First-principles data

TiN(111), with a full layer of O in the places of the next N, and H on one O in three, surface Ti atom (bonded to 3 O, and to Cl of the adsorbate; 0.6 Å above the adsorbate-free surface's top heavy atom) beside adsorbed atomic Cl, coverage 1.08 per nm²
functional: RPBE ΔSCF on r2SCAN+rVV10 geometries
remark: its lab check passed, but had no case like this; an idealized termination; its calibration, in a metal, may not carry over; a bond of the surface opens
Ti 2p3/2 binding energy (referenced to the Fermi level, calibrated to one measured line): 455.65 eV

bare, unpassivated (001) surface of the C54 polymorph of TiSi2, surface Ti atom (bonded to 10 Si, and to Ru of the adsorbate; 2.1 Å below the adsorbate-free surface's top heavy atom) beside reacted RuO4 (split into O3Ru (on Si and Ti) and O (on Si and Ti)), θ = 0.64 nm⁻²
functional: PBEsol ΔSCF on r2SCAN+rVV10 geometries
remark: its lab check passed, but had no case like this; the thin slab distorts; the surface is metastable, as it has a lower form; its calibration, in a metal, may not carry over; other products may be lower
Ti 2p3/2 binding energy (referenced to the Fermi level, calibrated to one measured line): 453.69 eV

hydroxylated anatase TiO2(001), with 4.7 terminal OH per nm², Ti atom (in C9H21O6Ti; bonded to 3 O, and to 2 O of the surface) of the adsorbed product of the step O-Ti(OiPr)3* + O3 → O-Ti(OiPr)2(OCMe2-OOOH)* (earlier: Ti(OiPr)4 binds at O-H and loses OiPr as iPrOH), coverage 0.78 per nm²
functional: HSE06 ΔSCF on r2SCAN+rVV10 geometries
remark: its lab check passed, but had no case like this; the real surface's full reconstruction is left out; its calibration, in a metal, may not carry over; the product may have lower forms; less sure for a transition metal in a compound
Ti 2p3/2 core-electron binding energy (CEBE) from the adsorbate-free substrate's vacuum level on a scale anchored to one measured line: 462.88 eV